First-principles data

crystal, case, functional, remark, result
interstitial F in amorphous In-Zn oxide (In:Zn = 1:1), "at a site where it rests at charge -1 as a fluoride ion, with F bonded to Zn at 2.10 Å, Zn at 2.11 Å, In at 2.29 Å, Fermi level at the conduction band minimum, against ½F2", HSE, a learned potential made the glass; not checked against measurements; one site in one model, energy required to form the defect in charge state -1 -2.38 eV
Al(CH3)F on Ru(0001), -, optB88-vdW//rev-vdW-DF2, "the same calculation in rev-vdW-DF2 missed its lab check; some starts fell apart, so it may be short-lived", "formation energy (reference phases: Al(s), CH4(g), HF(g), H2(g)) -2.48 eV"